{"formula": "clean Ru(0001)", "case": "reaction [C2H2N3]H* + HfCp(NMe2)3 → [C2H2N3]Hf(C5H5)(NMe2)2* + HNMe2 (HfCp(NMe2)3 = (cyclopentadienyl)tris(dimethylamido)hafnium) at a full inhibitor layer of 1,2,4-triazole (bound by triazole → C2H3N3*; 3.8 per nm²), less one molecule per cell,, 1.57 nm² cell", "xc": "optB88-vdW//r²SCAN+rVV10", "remark": "not checked against measurements; an unconfirmed saddle", "transition-state energy (relative to the separated reactants) [eV]": -0.59, "activation barrier (from the adsorbed state) [eV]": 0.71}
{"formula": "amorphous In2O3", "case": "O atom (neighbours In at 2.04 Å (which has 5 O), In at 2.07 Å (5 O), In at 2.16 Å (5 O); 2.89 Å from the defect) at an O vacancy (charge 0; the missing O was bonded to 4 In; nearest metals In at 1.6 Å, In at 2.1 Å, In at 2.1 Å and In at 2.7 Å)", "xc": "LAK on r²SCAN geometries", "remark": "such values missed their lab check; a learned potential made the glass; it may ionize in a larger cell", "quadrupole coupling C_Q of ¹⁷O [MHz]": 3.90, "field-gradient asymmetry η": 0.19}